First-principles data

Within r2SCAN with HSE06 band edges, a F vacancy in KSbF6 (space group Ia-3) (remark: By its imaginary polar vibration the perfect crystal would distort at 0 K, and these numbers are for the undistorted form) is found to have a zero-phonon energy for hole capture at a centre of charge 0 of 4.57 eV, a lattice reorganization energy λ (h⁺ capture, initial q = 0) of 2.42 eV, an avg. phonon energy (h⁺ capture at q = 0) of 41 meV, a classical barrier for nonradiative hole capture in charge state 0 of 0.48 eV, a luminescence peak if a centre of charge 0 captures a hole radiatively of 2.15 eV and a full width at half maximum of the emission band at 300 K for hole capture at charge 0 of 0.91 eV.
Si in dilute solid solution in YFe2Al10 (space group Cmcm) was studied in r²SCAN (remark: it replaces Al), where its ΔH_soln (at solute saturation) equals 0.11 eV and its volume difference relative to the pure host equals -5.0 Å³ per solute atom.
ZnZrO3 (space group R-3c) was studied in r²SCAN, where its hull distance equals 98 meV atom⁻¹, its cohesive energy per atom equals 5.94 eV atom⁻¹ and its mass per unit volume equals 5.65 g/cm^3.
Within r2SCAN with HSE06 band edges, Al-site Mg in GaAlO3 (space group Pna21) (site 4a at 0.19 0.16 0.41, in the growth that favours it most) (remark: further charges may be stable) is found to have a defect formation energy at mid-gap of 0.70 eV.
the Zr2Nb2C3(100) surface (space group C2/m) (terminated by half a layer of C, with Zr beneath) was studied in r²SCAN, where its γ_surf equals 2.9 J m-2.
A native Si interstitial in 21R-SiC was studied in r2SCAN with HSE06 band edges (remark: further charges may be stable), where its full width at half maximum of the emission band at 300 K for hole capture at charge +3 equals 0.32 eV.
the CdTlSb(100) surface (space group Pnma) (Tl-terminated, with Cd beneath) was studied in r2SCAN+rVV10, where its γ_surf equals 0.5 J m-2.
Within r²SCAN, B on Si's site next to O on N's site in beta-Si3N4 (space group P63/m) (remark: the host may rearrange around O_N(-1)) is found to have a binding energy of the complex (positive = bound) for B_Si^{-} + O_N^{-} -> (B_Si–O_N)^{2-} of -0.39 eV.
Within r²SCAN, the ZrPtAl(11-21) surface (space group P-62m) (terminated by 2 Pt, with 2 Zr beneath) is found to have an E_vac − E_F of 4.1 eV.
Interstitial Fe (Fe_i) diffusion in Sc2O3 (bixbyite, q=+3, unpaired electrons: 5) was studied in HSE06 (remark: this method missed its lab check), where its migration energy E_m for 3D transport equals 1.60 eV.
Within HSE06, the Zr2Pt2GaBi(101) surface (space group I-42d) (ZrBi-terminated, with Pt beneath, from the bulk band edges) is found to have an ionization potential of 4.3 eV.
the CaYAgZn(100) surface (space group P4mm) (terminated by half a layer of AgZn, with CaY beneath) was studied in r²SCAN, where its outward displacement of the outermost Ag atoms relative to the slab centre equals -0.10 Å and its outward displacement of the outermost Zn atoms relative to the slab centre equals -0.06 Å.